## CuAlSe2 [#160], (11-20) surface, 9.9-Å-thick slab
r2SCAN+rVV10 results
IP: 5.08 eV

## laitakarite (Bi4Se3), carbon atom occupying a selenium lattice site (3-fold site), sublattice concentration 1/12
DFT (LDA) results
total spin moment m_s of the cell: 0.001 Bohr magnetons
largest local spin magnetic moment μ_spin: 0.000 Bohr magnetons

## Ca2ZrPbO6 [#146], neutral interstitial lead, 40-atom host supercell, chemical potentials taken from the elemental phases
vdW-DF-C09 results
remark: doubtful: it includes the strain energy of another functional's geometry
ΔE_f: 3.83 eV

## Ti2Rh [#139], (001) surface, 9.7-Å-thick slab
hybrid DFT (HSE06) results
workfunction: 4.35 eV

## 2H-NbS2 [#194]
r2SCAN+D3(BJ) results
lattice constant a: 3.331 angstrom
length of lattice vector c: 11.93 angstrom
measured: a = 3.324, c = 11.96 Å (hexagonal P63/mmc)

## La4Ni3Sb8 [P-4m2], Bi substituting for Sb (site 3 of 4), 12.5% Bi
PBEsol+DMFT results
maximum dynamically screened moment of a d shell in the paramagnetic state: 0.079 Bohr magnetons
maximum short-time (τ = 0) d-shell moment: 0.979 Bohr magnetons

## CuAl7 [Fm-3m], neutral Al vacancy (next to 10 Al and 2 Cu), 64-atom cell
hybrid DFT (HSE06) results
DOS within ~0.4 eV of E_F: 0.330 states/eV per atom

## Mg6ZnGa [#12], neutral boron interstitial, 32-site supercell
DFT (r2SCAN) results
DOS within ~0.4 eV of E_F: 0.347 states/eV per atom

## TaAu4 [I4/mmm], (110) surface, 8.2 Å film
hybrid DFT (HSE06) results
workfunction: 4.64 eV

## Y3Zn2Ga [#12]
BLYP results
DOS within ~0.4 eV of E_F: 0.815 states/eV per atom

## SrLa5Au6 [#12], silver atom occupying a gold lattice site (next to 6 Au, 6 La and 2 Sr), sublattice concentration 1/18
hybrid DFT (HSE06) results
energy of substitution: 1.02 eV

## FePd6Zn5 [#12], (100) surface, 19.6-Å-thick slab
BEEF-vdW results
workfunction: 4.89 eV